We ran r2SCAN+U on Bi2 Ni1 O4 (P4/ncc, no. 130) and found that its shear modulus is 35 GPa and its modulus of elasticity is 90 GPa. When Ta2HgC (P63/mmc) is calculated with r2SCAN+rVV10, the shear modulus is 104 GPa and the modulus of elasticity is 266 GPa. When Co3 Ga5 Ni4 (P-3m1, no. 164) is calculated with r²SCAN, the shear modulus is 56 GPa and the modulus of elasticity is 153 GPa. We ran r²SCAN on Pd9 Si2 Zn8 (P4/mmm, no. 123) and found that its shear modulus is 48 GPa and its modulus of elasticity is 130 GPa. When NaPr9Si6O24S2 (P3) is calculated with r²SCAN, the shear modulus is 55 GPa and the modulus of elasticity is 143 GPa. We ran r²SCAN on BaTeO2F4 (P1) and found that its shear modulus is 22 GPa and its modulus of elasticity is 56 GPa. We ran r²SCAN on KSrZnSiC6 (P-6m2) and found that its shear modulus is 59 GPa and its modulus of elasticity is 144 GPa. When Cu1 O6 P2 (C2/c, no. 15) is calculated with r2SCAN+U+rVV10, the shear modulus is 45 GPa and the modulus of elasticity is 120 GPa. When Ni6Sc2O9 (P-31m) is calculated with r2SCAN+U, the shear modulus is 94 GPa and the modulus of elasticity is 241 GPa. We ran r2SCAN+rVV10 on Nb5 Te2 Tl2 (P4/mmm, no. 123) and found that its shear modulus is 23 GPa and its modulus of elasticity is 60 GPa. We ran r²SCAN on In2 Mg10 O13 (P-1, no. 2) and found that its shear modulus is 108 GPa and its modulus of elasticity is 262 GPa. When Ga2 Nb3 (P4/mbm, no. 127) is calculated with r²SCAN, the shear modulus is 106 GPa and the modulus of elasticity is 267 GPa.